DFT results

We ran GGA-PBEsol on titanium-doped Hf0.5Zr0.5O2, antipolar orthorhombic phase (Pbca), dopant concentration 6.25% of cation sites (epitaxially strained to the (111) plane of the polar phase at -2% biaxial strain, in its own lowest-energy orientation, single Hf15Zr15Ti2O64 SQS) (remark: not checked against measurements) and found that its energy relative to the polar orthorhombic Pca2_1 film is -20.0 meV per formula unit.
We ran LDA on O-deficient, Sr-doped monoclinic HfO2 (P21/c), 3.12% of cation sites holding Sr and 1.56% of O sites empty for charge neutrality (epitaxially strained to the (111) plane of the polar phase at -1% biaxial strain, in its own lowest-energy orientation, single Hf31SrO63 SQS) (remark: not checked against measurements; the monoclinic phase is strongly distorted) and found that its energy relative to the polar orthorhombic Pca2_1 film is 48.8 meV per formula unit.
We ran r²SCAN on tetragonal (P42/nmc) ZrO2 with Ba on 3.12% of the cation sites and compensating vacancies on 1.56% of the O sites (clamped to the polar phase's (111) plane at +3% biaxial strain, in its own lowest orientation, one quasi-random Zr31BaO63 cell) (remark: the same calculation in r2SCAN+rVV10 missed its lab check; the tetragonal cell is distorted, and is tetragonal only on average) and found that its energy relative to the polar orthorhombic Pca2_1 film is -1.8 meV per formula unit.
When the tetragonal (P42/nmc) phase of HfO2 doped with Ca on 3.12% of cation sites, with 1.56% of the O sites vacant for charge compensation (epitaxially strained to the (111) plane of the polar phase at -3% biaxial strain, in its own lowest-energy orientation, single Hf31CaO63 SQS) is calculated with r²SCAN (remark: the same calculation in r2SCAN+rVV10 missed its lab check; the tetragonal cell is distorted, and is tetragonal only on average), the energy relative to the polar orthorhombic Pca2_1 film is -29.3 meV per formula unit.
When the polar Pca2₁ phase of ZrO2 with 6.25 cat.% Sc and compensating vacancies on 1.56% of O sites (epitaxially strained to the (001) plane of the polar phase at +1% biaxial strain, in its own lowest-energy orientation, single Zr30Sc2O63 SQS) is calculated with GGA-PBEsol (remark: not checked against measurements), the energy relative to the polar orthorhombic Pca2_1 film is -5.0 meV per formula unit.
We ran r²SCAN on antipolar orthorhombic (Pbca) ZrO2 (clamped to the polar phase's (111) plane at -3% biaxial strain, in its own lowest orientation) (remark: not checked against measurements) and found that its energy relative to the polar orthorhombic Pca2_1 film is -20.1 meV per formula unit.
We ran r2SCAN+rVV10 on Gd-substituted Pbca Hf0.5Zr0.5O2 (antipolar orthorhombic), Gd/(all cations) = 6.25%, compensating O vacancy site fraction = 1.56% (epitaxially strained to the (001) plane of the polar phase at +1% biaxial strain, in its own lowest-energy orientation, single Hf15Zr15Gd2O63 SQS) (remark: not checked against measurements) and found that its energy relative to the polar orthorhombic Pca2_1 film is -15.6 meV per formula unit.
We ran r2SCAN+rVV10 on the polar Pca2₁ phase of Hf0.5Zr0.5O2 with 6.25 cat.% La and compensating vacancies on 1.56% of O sites (epitaxially strained to the (001) plane of the polar phase at +2% biaxial strain, in its own lowest-energy orientation, single Hf15Zr15La2O63 SQS) (remark: not checked against measurements) and found that its energy relative to the polar orthorhombic Pca2_1 film is -14.9 meV per formula unit.
When antipolar orthorhombic (Pbca) Hf0.5Zr0.5O2 with Al on 6.25% of the cation sites and compensating vacancies on 1.56% of the O sites (clamped to the polar phase's (111) plane at -1% biaxial strain, in its own lowest orientation, one quasi-random Hf15Zr15Al2O63 cell) is calculated with LDA (remark: not checked against measurements), the energy relative to the polar orthorhombic Pca2_1 film is -2.6 meV per formula unit.
When tetragonal ZrO2:Ge (P42/nmc, Ge at 6.25% of cations) (epitaxially strained to the (111) plane of the polar phase at -1% biaxial strain, in its own lowest-energy orientation, single Zr30Ge2O64 SQS) is calculated with LDA (remark: the same calculation in r2SCAN+rVV10 missed its lab check), the energy relative to the polar orthorhombic Pca2_1 film is -37.7 meV per formula unit.
When tetragonal HfO2:Ce (P42/nmc, Ce at 6.25% of cations) (epitaxially strained to the (111) plane of the polar phase at +2% biaxial strain, in its own lowest-energy orientation, single Hf30Ce2O64 SQS) is calculated with GGA-PBEsol (remark: the same calculation in r2SCAN+rVV10 missed its lab check; the tetragonal cell is distorted, and is tetragonal only on average), the energy relative to the polar orthorhombic Pca2_1 film is 22.1 meV per formula unit.
We ran LDA on the antipolar Pbca phase of HfO2 (coherent with the (011) plane of the polar phase at -2% biaxial strain, in its own most stable orientation) (remark: not checked against measurements) and found that its energy relative to the polar orthorhombic Pca2_1 film is -21.5 meV per formula unit.
When the polar Pca2₁ phase of ZrO2 with 6.25 cat.% Y and compensating vacancies on 1.56% of O sites (epitaxially strained to the (001) plane of the polar phase at -2% biaxial strain, in its own lowest-energy orientation, single Zr30Y2O63 SQS) is calculated with LDA (remark: not checked against measurements), the energy relative to the polar orthorhombic Pca2_1 film is -25.2 meV per formula unit.
When monoclinic (P21/c) ZrO2 with Ti on 6.25% of the cation sites (clamped to the polar phase's (001) plane at -2% biaxial strain, in its own lowest orientation, one quasi-random Zr30Ti2O64 cell) is calculated with LDA (remark: not checked against measurements), the energy relative to the polar orthorhombic Pca2_1 film is -33.7 meV per formula unit.
We ran r2SCAN+rVV10 on polar orthorhombic (Pca21) HfO2 with Mg on 3.12% of the cation sites and compensating vacancies on 1.56% of the O sites (clamped to the polar phase's (001) plane at -2% biaxial strain, in its own lowest orientation, one quasi-random Hf31MgO63 cell) (remark: not checked against measurements) and found that its energy relative to the polar orthorhombic Pca2_1 film is -25.6 meV per formula unit.
We ran r2SCAN+rVV10 on the antipolar Pbca phase of Hf0.5Zr0.5O2 (epitaxially strained to the (111) plane of the polar phase at +2% biaxial strain, in its own lowest-energy orientation, single Hf16Zr16O64 SQS) (remark: not checked against measurements) and found that its energy relative to the polar orthorhombic Pca2_1 film is -6.0 meV per formula unit.
When tetragonal (P42/nmc) ZrO2 with Sr on 3.12% of the cation sites and compensating vacancies on 1.56% of the O sites (clamped to the polar phase's (111) plane at -2% biaxial strain, in its own lowest orientation, one quasi-random Zr31SrO63 cell) is calculated with r2SCAN+rVV10 (remark: this method missed its lab check), the energy relative to the polar orthorhombic Pca2_1 film is -6.3 meV per formula unit.
We ran r²SCAN on O-deficient, Ga-doped monoclinic Hf0.5Zr0.5O2 (P21/c), 6.25% of cation sites holding Ga and 1.56% of O sites empty for charge neutrality (epitaxially strained to the (111) plane of the polar phase at -1% biaxial strain, in its own lowest-energy orientation, single Hf15Zr15Ga2O63 SQS) (remark: not checked against measurements; the monoclinic phase is strongly distorted) and found that its energy relative to the polar orthorhombic Pca2_1 film is -9.3 meV per formula unit.
When the polar Pca2₁ phase of HfO2 with 6.25 cat.% Al and compensating vacancies on 1.56% of O sites (epitaxially strained to the (111) plane of the polar phase at 0% biaxial strain, in its own lowest-energy orientation, single Hf30Al2O63 SQS) is calculated with r2SCAN+rVV10 (remark: not checked against measurements), the energy relative to the polar orthorhombic Pca2_1 film is 0.0 meV per formula unit.
When the polar Pca2₁ phase of Hf0.5Zr0.5O2 with 6.25 cat.% Sc and compensating vacancies on 1.56% of O sites (epitaxially strained to the (001) plane of the polar phase at -1% biaxial strain, in its own lowest-energy orientation, single Hf15Zr15Sc2O63 SQS) is calculated with GGA-PBEsol (remark: not checked against measurements), the energy relative to the polar orthorhombic Pca2_1 film is 0.0 meV per formula unit.
We ran LDA on Ba-substituted Pbca HfO2 (antipolar orthorhombic), Ba/(all cations) = 3.12%, compensating O vacancy site fraction = 1.56% (epitaxially strained to the (111) plane of the polar phase at +1% biaxial strain, in its own lowest-energy orientation, single Hf31BaO63 SQS) (remark: not checked against measurements) and found that its energy relative to the polar orthorhombic Pca2_1 film is -11.7 meV per formula unit.
We ran GGA-PBEsol on O-deficient, Mg-doped monoclinic Hf0.5Zr0.5O2 (P21/c), 3.12% of cation sites holding Mg and 1.56% of O sites empty for charge neutrality (epitaxially strained to the (001) plane of the polar phase at -2% biaxial strain, in its own lowest-energy orientation, single Zr16Hf15MgO63 SQS) (remark: not checked against measurements) and found that its energy relative to the polar orthorhombic Pca2_1 film is -41.8 meV per formula unit.
We ran r2SCAN+rVV10 on titanium-doped HfO2, antipolar orthorhombic phase (Pbca), dopant concentration 6.25% of cation sites (epitaxially strained to the (001) plane of the polar phase at -2% biaxial strain, in its own lowest-energy orientation, single Hf30Ti2O64 SQS) (remark: not checked against measurements) and found that its energy relative to the polar orthorhombic Pca2_1 film is -45.3 meV per formula unit.
When Pca2₁ HfO2 with 6.25% Si on the cation sites (epitaxially strained to the (001) plane of the polar phase at -2% biaxial strain, in its own lowest-energy orientation, single Hf30Si2O64 SQS) is calculated with GGA-PBEsol (remark: not checked against measurements), the energy relative to the polar orthorhombic Pca2_1 film is 0.0 meV per formula unit.
We ran r2SCAN+rVV10 on the tetragonal (P42/nmc) phase of ZrO2 doped with Al on 6.25% of cation sites, with 1.56% of the O sites vacant for charge compensation (epitaxially strained to the (001) plane of the polar phase at -1% biaxial strain, in its own lowest-energy orientation, single Zr30Al2O63 SQS) (remark: this method missed its lab check) and found that its energy relative to the polar orthorhombic Pca2_1 film is -3.9 meV per formula unit.
When the tetragonal (P42/nmc) phase of ZrO2 doped with Ca on 3.12% of cation sites, with 1.56% of the O sites vacant for charge compensation (epitaxially strained to the (111) plane of the polar phase at -3% biaxial strain, in its own lowest-energy orientation, single Zr31CaO63 SQS) is calculated with HSE06 on r2SCAN+rVV10 geometries (remark: the same calculation in r2SCAN+rVV10 missed its lab check; the tetragonal cell is distorted, and is tetragonal only on average), the energy relative to the polar orthorhombic Pca2_1 film is -41.3 meV per formula unit.
When the tetragonal (P42/nmc) phase of ZrO2 doped with Gd on 6.25% of cation sites, with 1.56% of the O sites vacant for charge compensation (epitaxially strained to the (111) plane of the polar phase at +2% biaxial strain, in its own lowest-energy orientation, single Zr30Gd2O63 SQS) is calculated with r²SCAN (remark: the same calculation in r2SCAN+rVV10 missed its lab check; the tetragonal cell is distorted, and is tetragonal only on average), the energy relative to the polar orthorhombic Pca2_1 film is -4.5 meV per formula unit.
We ran LDA on Y-substituted Pbca Hf0.5Zr0.5O2 (antipolar orthorhombic), Y/(all cations) = 6.25%, compensating O vacancy site fraction = 1.56% (epitaxially strained to the (001) plane of the polar phase at 0% biaxial strain, in its own lowest-energy orientation, single Hf15Zr15Y2O63 SQS) (remark: not checked against measurements) and found that its energy relative to the polar orthorhombic Pca2_1 film is -10.3 meV per formula unit.
We ran r²SCAN on the polar Pca2₁ phase of Hf0.5Zr0.5O2 with 3.12 cat.% Ca and compensating vacancies on 1.56% of O sites (epitaxially strained to the (001) plane of the polar phase at -2% biaxial strain, in its own lowest-energy orientation, single Zr16Hf15CaO63 SQS) (remark: not checked against measurements) and found that its energy relative to the polar orthorhombic Pca2_1 film is -23.7 meV per formula unit.
When polar orthorhombic (Pca21) ZrO2 with Mg on 3.12% of the cation sites and compensating vacancies on 1.56% of the O sites (clamped to the polar phase's (001) plane at +1% biaxial strain, in its own lowest orientation, one quasi-random Zr31MgO63 cell) is calculated with HSE06 on r2SCAN+rVV10 geometries (remark: not checked against measurements), the energy relative to the polar orthorhombic Pca2_1 film is -5.7 meV per formula unit.